| compound | case | functional | remark | -1/-2 trap level above the valence band edge of amorphous HfO2 [eV] |
|---|---|---|---|---|
| extra O atom at an interstitial site near the amorphous HfO2/amorphous SiO2 interface | depth 1.3 Å in amorphous HfO2 measured from interface 1, bonds to 3 Hf in the +1 charge state and to 1 Hf and 1 Si in the -2 state | HISS | one site in one model; a metastable level in HSE06; includes a wider rearrangement of the stack; not converged with the cell's size; its depth differs with its charge; the same calculation in HSE06 missed its lab check | 1.43 |